{"compound": "monoclinic Zr6MoAg (100)", "space_group": "C2/m", "system": "7.0 Å film", "method": "BEEF-vdW", "remark": "doubtful: it includes the strain energy of another functional's geometry", "surface energy γ [J/m2]": 1.67}
{"compound": "tetragonal YAu2Al2 (100)", "space_group": "I4/mmm", "system": "8.2 Å film", "method": "r2SCAN+D3(BJ)", "surface energy γ [J/m2]": 1.65}
{"compound": "hexagonal WRu5 (10-10)", "space_group": "P-62m", "system": "16.3 Å film", "method": "r2SCAN", "surface energy γ [J/m2]": 3.42}
{"compound": "monoclinic RbCaBrI2 (010)", "space_group": "P2_1/m", "system": "9.2 Å film", "method": "HSE06", "surface energy γ [J/m2]": 0.16}
{"compound": "tetragonal Zr2PdH2 (100)", "space_group": "I4/mmm", "system": "7.9 Å film", "method": "r2SCAN", "surface energy γ [J/m2]": 1.78}
{"compound": "tetragonal Mg3Zn2In (110)", "space_group": "P4/mmm", "system": "4.6 Å film", "method": "r2SCAN+SOC", "remark": "doubtful: it includes the strain energy of another functional's geometry", "surface energy γ [J/m2]": 0.72}
{"compound": "MgSc3Ru2", "space_group": "P4/mmm", "system": "(110) surface, 9.1 Å film", "method": "PBEsol", "surface energy γ [J/m2]": 1.70}
{"compound": "orthorhombic LiO3 (100)", "space_group": "Imm2", "system": "5.4 Å film", "method": "MS1", "remark": "doubtful: it includes the strain energy of another functional's geometry", "surface energy γ [J/m2]": 0.16}
{"compound": "trigonal Hf2VC3 (10-10)", "space_group": "P-3m1", "system": "5.5 Å film", "method": "PET-OMat-S (machine-learned potential)", "surface energy γ [J/m2]": 2.75}
{"compound": "tetragonal BaCoSi (100)", "space_group": "P4/nmm", "system": "9.7 Å film", "method": "MACE-MPA-0 (machine-learned potential)", "surface energy γ [J/m2]": 0.74}
{"compound": "monoclinic Pb3Zn2S5 (010)", "space_group": "C2/m", "system": "8.2 Å film", "method": "r2SCAN+rVV10", "surface energy γ [J/m2]": 0.32}
{"compound": "Cr5Ir", "space_group": "P4/mmm", "system": "(110) surface, 4.0 Å film", "method": "PBEsol+SOC", "remark": "doubtful", "surface energy γ [J/m2]": 3.09}
{"compound": "rhombohedral Hf2CSn (11-20)", "space_group": "R3m", "system": "6.6 Å film", "method": "HSEsol", "remark": "doubtful: it includes the strain energy of another functional's geometry", "surface energy γ [J/m2]": 2.40}
{"compound": "tetragonal AgHg2AlS4 (100)", "space_group": "I-42m", "system": "8.6 Å film", "method": "HSE06", "surface energy γ [J/m2]": 0.34}
{"compound": "Cd3Zn3S4Se2", "space_group": "C2", "system": "(100) surface, 12.1 Å film", "method": "HSE12", "remark": "doubtful: it includes the strain energy of another functional's geometry", "surface energy γ [J/m2]": 0.36}
{"compound": "tetragonal HfRhNiZn (100)", "space_group": "I-4m2", "system": "4.0 Å film", "method": "PBEsol", "surface energy γ [J/m2]": 2.07}